Simulation summary

| crystal | symmetry | case | theory | remark | result |
|---|---|---|---|---|---|
| RbAgF2 (10-10) surface | R-3m | 3.5 Å thick film | HSE | - | computed band gap 3.54 eV |
| K2Mo3As3 | P-6m2 | Ta substitutional on Mo (Ta(Mo)) (site 2 of 2), 1 of 12 replaced | r2SCAN+SOC | doubtful: it includes the strain energy of another functional's geometry | substitution energy -0.08 eV |
| Ti2Pt2SeS3Te4 | P1 | - | r2SCAN+rVV10 | - | formation energy -0.82 eV per atom |
| Sn3GeSe4 | Pm | Bi substitutional on Se (Bi(Se)) (site 1 of 4), 1 of 16 replaced | rVV10 | - | substitution energy 1.57 eV |